one molybdenum atom on an unsupported 1H-MoS2 monolayer with two neighbouring columns of sulfur removed; rev-vdW-DF2 on r²SCAN+rVV10 geometries (remark: not checked against measurements; a lower path may be missing; leaving the opening costs more); cross-layer diffusion barrier starting at the landing site: 1.82 eV; trans-sheet penetration energy barrier measured from the deepest adsorption or binding site: 2.07 eV
one Li atom on free-standing monolayer 1H-MoSe2 with a vacancy of one Mo and three of its Se neighbours (cut from the upper face); RPBE on r²SCAN+rVV10 geometries (remark: not checked against measurements; leaving the opening costs more); permeation barrier through the sheet from the upper side, relative to the adsorption site where the atom lands: 0.20 eV; out-of-plane diffusion barrier across the sheet from the bottom side, from the landing site: 0.07 eV
single Ir atom on free-standing ML 1H-WSe2 with an in-plane Se divacancy, both vacancies in the top face at adjacent sites; HSE06+rVV10 on r²SCAN+rVV10 geometries (remark: not checked against measurements; from below, a trap on the path costs more to leave); permeation barrier through the sheet from the upper side, relative to the adsorption site where the atom lands: 3.83 eV; out-of-plane diffusion barrier across the sheet from the bottom side, from the landing site: 0.29 eV
isolated Cd atom on unsupported graphene with a divacancy whose rim has 4 C sites occupied by N; r²SCAN+rVV10 (remark: not checked against measurements; leaving the opening costs more); cross-layer diffusion barrier starting at the landing site: 0.72 eV
isolated Ni atom on suspended single-layer h-BN containing a V_B, strained 2% biaxially in tension; rev-vdW-DF2 on r²SCAN+rVV10 geometries (remark: not checked against measurements; leaving the opening costs more); cross-layer diffusion barrier starting at the landing site: 0.77 eV
one Pt atom on a perfect, vacancy-free 1H-MoSe2 ML sheet (freestanding); HSE06+rVV10 on r²SCAN+rVV10 geometries (remark: not checked against measurements; the top is a crossing of two electronic states; assumes that the spin changes freely); cross-layer diffusion barrier starting at the landing site: 2.04 eV
one K atom on free-standing monolayer 1H-MoS2 with two S vacancies, one in each face and as close as they can be; HSE06+rVV10 on r²SCAN+rVV10 geometries (remark: not checked against measurements); cross-layer diffusion barrier starting at the landing site: 7.24 eV
one Ni atom on free-standing pristine monolayer 1T-ZrS2; r²SCAN+rVV10 (remark: not checked against measurements); cross-layer diffusion barrier starting at the landing site: 2.54 eV